Computed values

ordered Ba0.5Sr0.5GeN2 in I-4 / DFT-HSE06 / calculated band gap 3.95 eV
CaCu2GaGe in Imm2, (010) facet, 12.2 Å slab / DFT-PBEsol / work function 3.76 eV
Co2Pt3 in Fmmm / PET-OMat-S (machine-learned potential) / bulk modulus 181 GPa
Hf6CuZn5 in C2/m, Au_Zn center (site 1 of 3), substitution level 1/10 / DFT-PBEsol / substitution energy -0.39 eV
Zn6S5Se in Pm, S_i (q = 0) center, 24-atom supercell, referenced to the pure elements / MACE-MPA-0 (machine-learned potential) / formation energy 2.09 eV
LaScGa2 in P4/mmm, V_La (q = 0) center, supercell of 32 atoms / DFT-r2SCAN / mean outward shift of the defect site's first shell of neighbours -0.100 Å / largest shift of a host atom 0.366 Å
Ti3MoCo2Si2Ge in Pm / DFT-r2SCAN / mean distance from Si to its 9 nearest neighbours 2.489 Å / mean distance from Ge to its 9 nearest neighbours 2.585 Å
YLuNb2O8 in P2, V_O (q = 0) center (site 4 of 4), 24-atom supercell, referenced to the pure elements / DFT-HSE06 (remark: doubtful: it includes the strain energy of another functional's geometry) / formation energy 6.38 eV
2H-zinc(II) sulfide / r²SCAN+D3(BJ) / calculated widest gap near the Fermi level 2.850 eV / calculated gap between filled and empty levels 2.850 eV; vs expt.: band gap = 3.91 eV (2H, 2 K, gap at Gamma)
SnGe in R3m, neutral Ge interstitial, 32-atom cell / DFT (LDA) / density of states within about 0.4 eV of the Fermi level 0.185 states/eV per atom
Mg2MnGaN4 in Pmn2_1 / HISS (remark: doubtful) / hole mass (harmonic mean over directions) 1.266 m_e
RhPd2In4 in I4/mmm, neutral Rh-on-In antisite, 28-atom cell, from the pure elements / r²SCAN+SOC (remark: doubtful: it includes the strain energy of another functional's geometry) / formation energy 0.70 eV
ordered BaAg2Ga1.5Al0.5 in C222, In_Ag center (site 1 of 3), substitution level 1/12 / MS-PBEl (remark: doubtful: it includes the strain energy of another functional's geometry) / substitution energy -0.48 eV
Sr4RuFeO8 in Cmmm, O_i (q = 0) center, supercell of 28 atoms / DFT-r2SCAN / largest shift of a host atom 0.348 Å
HfZrBi in Pnma, Pb substituting for Bi, 1 in 8 / DFT-HSE06 / density of states within about 0.4 eV of the Fermi level 0.604 states/eV per atom
ScHfN2 in R-3m, (11-20) surface, 6.3 Å film / DFT-r2SCAN / work function 3.03 eV